DFT results

compound & space group & case & method & remark & isotropic hyperfine coupling constant of ¹⁷⁷Hf [MHz] & dipolar ¹⁷⁷Hf hyperfine coupling constant T (A∥ = a_iso + 2T) [MHz] \\
\hline
monoclinic HfO2 & P21/c & Sr on Hf's site next to W on Hf's site, charge +1, spin 1/2, about C1 symmetry, nucleus: Hf with 7 O at 2.01 to 2.49 Å, 2.03 Å from the atom with the most spin & PBEsol on HSE06 geometries & this charge is never the stable one; the isotropic part lacks core polarization & -15.9 & -0.66 \\
HZO & No. 7 & defect pair of Y replacing Zr and C replacing O, polar orthorhombic phase, Hf and Zr in alternate (001) planes, charge 0, spin 1/2, on the O site with 2 Hf and 1 Zr at a mean 2.11 Å, about C1 symmetry, nucleus: Hf with 6 O at 2.09 to 2.38 Å and 1 C at 2.21 Å, 2.21 Å from the atom with the most spin & r²SCAN on HSE06 geometries & this charge is never the stable one; the isotropic part lacks core polarization & 74.8 & 10.3 \\
monoclinic zirconia & No. 14 & defect pair of Ti replacing Zr and Hf replacing Zr, charge -2, spin 1, about C1 symmetry, nucleus: Hf with 7 O at 2.08 to 2.27 Å, part of the defect, 3.4 Å from the atom with the most spin & DD-PBE0 on HSE06 geometries & hardly checked against measurements for such a metal; the isotropic part lacks core polarization & 3.66 & -0.10 \\
HfSiO4 & I41/amd & Sn on Hf's site, charge -1, spin 1/2, about D2d symmetry, nucleus: Hf with 8 O at 2.08 to 2.32 Å, 3.61 Å from the atom with the most spin, mean of 4 alike & DD-PBE0 on HSE06 geometries & this charge is never the stable one; the isotropic part lacks core polarization & -1.67 & 0.02 \\
bixbyite indium oxide & - & defect pair of the O self-interstitial and Hf replacing In, charge 0, spin 1/2, on the In site with 6 O at a mean 2.19 Å, about C1 symmetry, nucleus: Hf with 7 O at 2.01 to 2.21 Å, part of the defect, 2.01 Å from the atom with the most spin & DD-PBE0 on HSE06 geometries & this charge is never the stable one; the isotropic part lacks core polarization & -22.4 & -0.62 \\
wurtzite aluminum nitride & No. 186 & defect pair of Mg replacing Al and Hf replacing Al, charge -1, spin 1/2, about Cs symmetry, nucleus: Hf with 5 N at 2.04 to 2.92 Å, part of the defect and with the most spin & PBEsol on HSE06 geometries & hardly checked against measurements for such a metal; the orbital term is left out, and may be large; the isotropic part lacks core polarization & 89.8 & 20.2 \\
beta-silicon nitride & - & defect pair of Mg replacing Si and Hf replacing Si, charge -1, spin 1/2, about Cs symmetry, nucleus: Hf with 5 N at 1.98 to 2.64 Å, part of the defect, 1.98 Å from the atom with the most spin & PBEsol on HSE06 geometries & the isotropic part lacks core polarization & -19.7 & 7.13 \\
α-alumina & - & defect pair of Hf replacing Al and Hf replacing Al, charge 0, spin 1, about Ci symmetry, nucleus: Hf with 6 O at 2.05 to 2.17 Å, part of the defect and with the most spin, mean of 2 alike & HSE06 & hardly checked against measurements for such a metal; the ground state is unsure; the orbital term is left out, and may be large; the isotropic part lacks core polarization & 15.1 & 7.94 \\